Computed values

Formula  Symmetry  Method  Remark  Result
ZnCd5O6  R32  DFT (PBEsol)  doubtful: the cell and its end members may not have kept one structure  mixing energy relative to CdO and ZnO in the P63/mmc structure 19.53 meV atom⁻¹
monoclinic Sr2BiTaO6  C2/m  DFT (PBEsol)  -  electron band mass 0.48 m_e
tetragonal lithium gallium selenide  P-4m2  DFT (PBEsol)  without LO-TO splitting  highest optical phonon frequency at Γ 379 1/cm
trigonal Ca2Ga2S5  P-3m1  HSE06+D3  without LO-TO splitting  highest optical phonon frequency at Γ 480 1/cm
MnRuCoAl  F-43m  hybrid DFT (HSE06)  -  computed VBM–CBM gap 0.00 eV
hexagonal Sr2LaSi6  P6/mmm  OFR2  doubtful  electronic density of states near the Fermi level (within about 0.2 eV) 0.554 states/eV per atom
cubic InMgF3  Pm-3m  DFT (LDA)  -  ΔH_f -2.91 eV atom⁻¹
tetragonal VNi2Si3  P-4m2  SevenNet-l3i5 (machine-learned potential)  -  bulk modulus K 179 GPa
orthorhombic MgP2  Pna21  DFT (r2SCAN)  -  static dielectric constant 8.5
tetragonal PbSiO4  P-421m  hybrid DFT (HSE06)  -  computed min. direct gap 1.666 eV
orthorhombic Mg2Ge3  Pnnm  hybrid DFT (HSE06)  -  computed VBM–CBM gap 0.00 eV
LaY2TiO  P4/mmm  DFT (r2SCAN)  -  ΔH_f -1.11 eV atom⁻¹